First-principles data

formula; theory; stable charge state at midgap Fermi level [e]; maximum stable charge state [e]; minimum stable charge state [e]
free-standing InSe monolayer with an K adatom; HSE06 hybrid DFT; 1; 1; 0.00
intralayer interstitial Mo in free-standing monolayer WSe₂ (2H phase); HSE06 hybrid DFT; 0.00; 1; -1
Mo_S in freestanding 1L MoS₂ (2H phase, biaxial strain ε = −2%); HSE06 hybrid DFT; 0.00; 1; -1
Zn on B's site in free-standing monolayer h-BN; dielectric-dependent range-separated hybrid r2SCAN; -1; 1; -1